DFT results

MgCd5Se2Te4 [P3m1], neutral Cd vacancy (site 5 of 5), 36-atom cell, from the pure elements
functional: PET-OMat-S (machine-learned potential)
E_f: 2.86 eV

Cs2ZnF5 (cesium zinc fluoride) [P4/mmm, No. 123], neutral missing Cs atom (v_Cs), pure-element reservoirs, 32-atom supercell
functional: r²SCAN+SOC
E_f: 6.97 eV

Sr-Ca-Au compound SrCa2Au [P4mm, No. 99], neutral Sr antisite on the Ca site (Sr_Ca) (next to 4 Au, 8 Ca and 1 Sr), pure-element reservoirs, 32-atom supercell
functional: HSE06
remark: doubtful: it includes the strain energy of another functional's geometry
E_f: 0.22 eV

Se2TeZn3 [C222, No. 21], neutral H at an interstitial site (H_i), pure-element reservoirs, 24-atom supercell
functional: optB88-vdW
remark: doubtful: it includes the strain energy of another functional's geometry
E_f: 1.64 eV